Computed values

compound & symmetry & case & theory & remark & theoretical electronic band gap [eV] \\
\hline
SnGe4SSe4(11-20) surface & #160 & slab thickness = 3.9 Å & r2SCAN & - & 1.24 \\
Cd2OS(010) surface & #8 & slab thickness = 5.8 Å & HISS & - & 2.84 \\
Sr4Mg4GaSn3 & #6 & - & HSE06 & - & 0.00 \\
KPtO6I(11-20) surface & #149 & slab thickness = 7.8 Å & r2SCAN+D3(BJ)-ATM & - & 1.09 \\
Au5Sn4 & #87 & - & optB88-vdW & - & 0.00 \\
Ti2TaW2Mo4(001) surface & #12 & slab thickness = 13.4 Å & HSE12s & - & 0.00 \\
AuCu3Sn4(10-10) surface & #164 & slab thickness = 7.2 Å & PBEsol & - & 0.00 \\
RhAg2F8 & C2/m & (100) surface, 4.8 Å film & HISS & doubtful: the cells may be in different spin or electronic states, so their differences needn't come from the stated change & 0.00 \\
RaO (radium oxide) & #225 & - & HSE06 & - & 3.12 \\
CrIrGa2(110) surface & #225 & slab thickness = 10.7 Å & LDA & - & 0.00 \\
Fe5CoNi4 & - & (110)-oriented film, thickness ≈ 8 Å, indexed as {310} in the underlying tetragonal cell & rev-vdW-DF2 & - & 0.00 \\
Zr6AlO(11-20) surface & #148 & slab thickness = 12.5 Å & HSE06 & - & 0.00 \\
MoAlGe & #42 & - & optB88-vdW & - & 0.00 \\
Mg5Zn & R32 & - & PBEsol & - & 0.00 \\
Th2Al2C3(010) surface & #58 & slab thickness = 11.5 Å & PBEsol & - & 0.00 \\
SrAgIn(10-10) surface & #189 & slab thickness = 13.5 Å & r2SCAN & - & 0.00 \\
NiSiP2 & P3m1 & (11-20) surface, 5.2 Å film & HSE06 & doubtful & 0.32 \\
CuI2Br & P21/m & (001) surface, 10.3 Å film & v2-sregTM & - & 0.00 \\
La3CSb & P63/mmc & (10-10) surface, 18.1 Å film & HSE06 & - & 0.00 \\
Ti2Nb3N5 & #12 & - & WC & - & 0.00 \\
CsCl-type LuCd(110) surface & #221 & slab thickness = 12.8 Å & r2SCAN+SOC & - & 0.00 \\
BaTiP2 & #129 & - & LDA & - & 0.00 \\
Pd2Al & - & (001)-oriented film, around 15 Å in thickness & HSE06 & - & 0.00 \\
ScIn2Se4 & R-3m & sheet, 2 layers & HSE06+D3(BJ) & - & 0.00 \\